Computed values

amorphous ZrSiO4 with one added Ag atom (total charge +1, sample mean over the set of cells) was studied in RPA on r2SCAN's orbitals (remark: not checked against measurements; a learned potential made the glass; from 1 of 2 cells), where its barrier change versus r2SCAN for 10 Å migration from the most stable site equals 0.00 eV.